DFT results

SiSn3Se8 (Cmmm) (at 1 GPa) was studied in PBE, where its cell volume per atom equals 27 Å³ per atom.